Calculated properties

Task: estimate the r²SCAN result for Na3HfV2S6 (space group C2/m).
Answer: electron DOS effective mass 10 m_0, CB effective density of states at 300 K 8.2e+20 cm⁻³, spacing of the two lowest conduction bands in the spin channel of the CBM 0.85 eV, mh 4.0 m_0, hole DOS effective mass 3.2 m_0 and valence band effective density of states Nv at 300 K 1.5e+20 cm⁻³

Q: What does r²SCAN give for Na4 O8 Sc3 Tc1 (space group R-3m, no. 166)?
A: The electron DOS effective mass is 6.1 m_0, the CB effective density of states at 300 K is 3.8e+20 cm⁻³, the spacing of the two lowest conduction bands in the spin channel of the CBM is 0.06 eV, the mh is 6.1 m_0, the hole DOS effective mass is 6.7 m_0 and the valence band effective density of states Nv at 300 K is 4.3e+20 cm⁻³.

Task: estimate the r²SCAN result for Ca3InN3 (space group P63/m).
Answer: electron DOS effective mass 0.24 m_0, CB effective density of states at 300 K 3e+18 cm⁻³, energy difference between the first and second conduction bands 1.25 eV, mh 1.4 m_0, hole DOS effective mass 5.5 m_0 and valence band effective density of states Nv at 300 K 3.3e+20 cm⁻³

Q: What does r2SCAN+rVV10 give for Na3 Nd1 Te6 Tm2 (space group C2/m, no. 12)?
A: The electron DOS effective mass is 1.3 m_0, the CB effective density of states at 300 K is 3.6e+19 cm⁻³, the energy difference between the first and second conduction bands is 0.29 eV, the mh is 0.53 m_0, the hole DOS effective mass is 1.0 m_0 and the valence band effective density of states Nv at 300 K is 2.5e+19 cm⁻³.

Task: estimate the r²SCAN result for Ba3 N8 O8 Si8 Sr1 (space group P1, no. 1).
Answer: electron DOS effective mass 1.7 m_0, CB effective density of states at 300 K 5.5e+19 cm⁻³, energy difference between the first and second conduction bands 0.57 eV, mh 3.6 m_0, hole DOS effective mass 3.4 m_0 and valence band effective density of states Nv at 300 K 1.6e+20 cm⁻³

Q: What does r2SCAN+U+rVV10 give for Cl7 Rb1 Ti2 (space group P2₁/m, no. 11)?
A: The electron DOS effective mass is 12 m_0, the CB effective density of states at 300 K is 1e+21 cm⁻³, the spacing of the two lowest conduction bands in the spin channel of the CBM is 0.13 eV, the hole DOS effective mass is 25 m_0, the valence band effective density of states Nv at 300 K is 3.2e+21 cm⁻³ and the separation of the two highest valence bands in the VBM spin channel is 0.01 eV.

Q: What does r²SCAN give for Al2 Eu1 O8 Si2 (space group P-3c1, no. 165)?
A: The electron DOS effective mass is 0.29 m_0, the CB effective density of states at 300 K is 4e+18 cm⁻³, the spacing of the two lowest conduction bands in the spin channel of the CBM is 0.55 eV, the exchange splitting between the conduction band minima of the two spin channels is 0.15 eV and the separation of the two highest valence bands in the VBM spin channel is 0.00 eV.

Task: estimate the r2SCAN+rVV10 result for C₁₉H₁₄FNO₂ (space group P-1, no. 2).
Answer: electron DOS effective mass 9.9 m_0, CB effective density of states at 300 K 7.9e+20 cm⁻³, energy difference between the first and second conduction bands 0.00 eV, mh 9.5 m_0, hole DOS effective mass 8.5 m_0 and valence band effective density of states Nv at 300 K 6.3e+20 cm⁻³

Task: estimate the r2SCAN+rVV10 result for Cl2 I4 Pa1 Rb2 (space group C2/m, no. 12).
Answer: electron DOS effective mass 9.5 m_0, CB effective density of states at 300 K 7.3e+20 cm⁻³, spacing of the two lowest conduction bands in the spin channel of the CBM 0.01 eV, exchange splitting between the conduction band minima of the two spin channels 0.51 eV, hole DOS effective mass 20 m_0 and valence band effective density of states Nv at 300 K 2.2e+21 cm⁻³

Task: estimate the r2SCAN+rVV10 result for C₂H₄O₂N₂ (space group P2₁/c, no. 14).
Answer: electron DOS effective mass 1.3 m_0, CB effective density of states at 300 K 3.6e+19 cm⁻³, energy difference between the first and second conduction bands 0.69 eV, mh 3.0 m_0, hole DOS effective mass 4.3 m_0 and valence band effective density of states Nv at 300 K 2.2e+20 cm⁻³

Q: What does r²SCAN give for Ag1 Co1 S2 (space group R3m, no. 160)?
A: The electron DOS effective mass is 1.6 m_0, the CB effective density of states at 300 K is 5e+19 cm⁻³, the energy difference between the first and second conduction bands is 1.28 eV, the mh is 2.2 m_0, the hole DOS effective mass is 6.3 m_0 and the valence band effective density of states Nv at 300 K is 4e+20 cm⁻³.

Q: What does r2SCAN+rVV10 give for Er2 Se6 Tb1 Tl3 (space group C2/m, no. 12)?
A: The electron DOS effective mass is 2.5 m_0, the CB effective density of states at 300 K is 1e+20 cm⁻³, the energy difference between the first and second conduction bands is 0.01 eV, the mh is 0.28 m_0, the hole DOS effective mass is 0.31 m_0 and the valence band effective density of states Nv at 300 K is 4.3e+18 cm⁻³.

Task: estimate the r²SCAN result for Li3 Se6 Sm2 Tm1 (space group C2/m, no. 12).
Answer: electron DOS effective mass 1.1 m_0, CB effective density of states at 300 K 3.1e+19 cm⁻³, energy difference between the first and second conduction bands 0.53 eV, mh 0.76 m_0, hole DOS effective mass 2.0 m_0 and valence band effective density of states Nv at 300 K 7.1e+19 cm⁻³

Q: What does r2SCAN+U give for Ba1 Cr1 F5 (space group C2/c, no. 15)?
A: The electron DOS effective mass is 7.5 m_0, the CB effective density of states at 300 K is 5.1e+20 cm⁻³, the spacing of the two lowest conduction bands in the spin channel of the CBM is 1.00 eV, the mh is 37 m_0, the hole DOS effective mass is 21 m_0 and the valence band effective density of states Nv at 300 K is 2.4e+21 cm⁻³.

Q: What does r²SCAN give for Cs2 K1 Np1 O4 (space group P2/m, no. 10)?
A: The electron DOS effective mass is 2.0 m_0, the CB effective density of states at 300 K is 6.9e+19 cm⁻³, the spacing of the two lowest conduction bands in the spin channel of the CBM is 0.12 eV, the exchange splitting between the conduction band minima of the two spin channels is 0.01 eV, the mh is 12 m_0 and the hole DOS effective mass is 8.4 m_0.

Task: estimate the r2SCAN+U result for BiMnO3 (space group P21/c).
Answer: electron DOS effective mass 1.7 m_0, CB effective density of states at 300 K 5.8e+19 cm⁻³, spacing of the two lowest conduction bands in the spin channel of the CBM 0.00 eV, exchange splitting between the conduction band minima of the two spin channels 1.52 eV, mh 1.2 m_0 and hole DOS effective mass 1.8 m_0

Task: estimate the r²SCAN result for CuSn(PO4)2 (space group P21/m).
Answer: electron DOS effective mass 18 m_0, CB effective density of states at 300 K 1.9e+21 cm⁻³, spacing of the two lowest conduction bands in the spin channel of the CBM 0.12 eV, mh 20 m_0, hole DOS effective mass 13 m_0 and valence band effective density of states Nv at 300 K 1.2e+21 cm⁻³

Q: What does r2SCAN+rVV10 give for Tl3Bi2PuSe6 (space group C2/m)?
A: The electron DOS effective mass is 0.60 m_0, the CB effective density of states at 300 K is 1.2e+19 cm⁻³, the spacing of the two lowest conduction bands in the spin channel of the CBM is 0.18 eV, the hole DOS effective mass is 17 m_0, the valence band effective density of states Nv at 300 K is 1.7e+21 cm⁻³ and the separation of the two highest valence bands in the VBM spin channel is 0.08 eV.

Task: estimate the r2SCAN+rVV10 result for P2 Rb1 S6 Sc1 (space group Fdd2, no. 43).
Answer: electron DOS effective mass 8.5 m_0, CB effective density of states at 300 K 6.3e+20 cm⁻³, energy difference between the first and second conduction bands 0.00 eV, mh 3.3 m_0, hole DOS effective mass 7.2 m_0 and valence band effective density of states Nv at 300 K 4.8e+20 cm⁻³

Task: estimate the r2SCAN+rVV10 result for In2Sn2Se5 (space group C2/m).
Answer: electron DOS effective mass 0.74 m_0, CB effective density of states at 300 K 1.6e+19 cm⁻³, energy difference between the first and second conduction bands 0.48 eV, mh 0.72 m_0, hole DOS effective mass 1.6 m_0 and valence band effective density of states Nv at 300 K 5.2e+19 cm⁻³

Task: estimate the r2SCAN+rVV10 result for Br2 Cl4 K2 Pu1 (space group C2/m, no. 12).
Answer: electron DOS effective mass 11 m_0, CB effective density of states at 300 K 8.7e+20 cm⁻³, spacing of the two lowest conduction bands in the spin channel of the CBM 0.24 eV, exchange splitting between the conduction band minima of the two spin channels 1.07 eV, mh 4.6 m_0 and hole DOS effective mass 4.0 m_0

Q: What does r2SCAN+rVV10 give for (C₄H₄N₂)(C₆H₂O₂F₄) (space group P-1, no. 2)?
A: The electron DOS effective mass is 10 m_0, the CB effective density of states at 300 K is 8.3e+20 cm⁻³, the energy difference between the first and second conduction bands is 1.03 eV, the mh is 9.8 m_0, the hole DOS effective mass is 12 m_0 and the valence band effective density of states Nv at 300 K is 1e+21 cm⁻³.

Q: What does r²SCAN give for BiCmV₂O₈ (space group I-4m2, no. 119)?
A: The electron DOS effective mass is 0.97 m_0, the CB effective density of states at 300 K is 2.4e+19 cm⁻³, the spacing of the two lowest conduction bands in the spin channel of the CBM is 0.51 eV, the exchange splitting between the conduction band minima of the two spin channels is 0.12 eV, the mh is 6.0 m_0 and the hole DOS effective mass is 5.2 m_0.

Q: What does r2SCAN+rVV10 give for Br6 K1 Rb1 Tc1 (space group P-31c, no. 163)?
A: The electron DOS effective mass is 8.1 m_0, the CB effective density of states at 300 K is 5.8e+20 cm⁻³, the spacing of the two lowest conduction bands in the spin channel of the CBM is 0.00 eV, the mh is 11 m_0, the hole DOS effective mass is 12 m_0 and the valence band effective density of states Nv at 300 K is 9.8e+20 cm⁻³.